Simulation summary

[DFT (PBEsol)] Cu₃Ni₂ [Immm]: net magnetic moment = 0.02 μB/atom
[AM05] ZnHg₃Se₂Te₂ [Pmm2]: calculated band gap = 0.00 eV
[HSE06 hybrid DFT] W₂PbSrO₈ [I4̄]: lattice constant a = 5.481 Å, lattice constant c = 12.06 Å, density = 7.247 g/cm³, mean distance to the nearest neighbour = 1.923 Å
[SevenNet-l3i5 (machine-learned potential)] Ag2CuPO4 [P1], +0.8% uniaxial strain along [001]: energy relative to the unstrained cell = 0.099 meV/atom, uniaxial stress, positive in tension = 0.283 GPa
[r2SCAN meta-GGA] Mg4NiPtS8 [C2/m], +0.8% uniaxial strain along [100]: volume = 19.4 Å³/atom
[r2SCAN meta-GGA] Pb₄S₂SeTe [I4̄2m]: calculated band gap = 0.42 eV
[PBEsol+SOC] In₂Pd₂AgNi [P3m1]: density of states within about 0.2 eV of the Fermi level = 0.448 states/eV per atom
[r2SCAN meta-GGA] double perovskite TaScBa₂O₆ [Fm3̄m]: formation energy = -3.54 eV/atom